Within DFT (PBEsol), amorphous solid Ti₇₂Si₁₈C₁₀ (melt-quenched) (remark: a learned potential made the glass) is found to have a smallest distance between two carbon atoms of 2.85 Å, a shortest C–Si distance of 1.98 Å, a shortest C–Ti distance of 2.00 Å, a smallest distance between two silicon atoms of 2.35 Å, a shortest Si–Ti distance of 2.41 Å and a smallest distance between two titanium atoms of 2.33 Å.
amorphous solid Ru₅₄Ta₃₆C₁₀ (melt-quenched) was studied in DFT (PBEsol) (remark: a learned potential made the glass), where its smallest distance between two carbon atoms equals 2.85 Å, its shortest C–Ta distance equals 2.08 Å, its shortest C–Ru distance equals 1.94 Å, its smallest distance between two tantalum atoms equals 2.64 Å, its shortest Ta–Ru distance equals 2.36 Å and its smallest distance between two ruthenium atoms equals 2.38 Å.